We ran r²SCAN on ScO₂ in C2/m, No. 12 and found that its ⟨dNN⟩ (Sc site, 7-fold coordination) is 2.170 Å.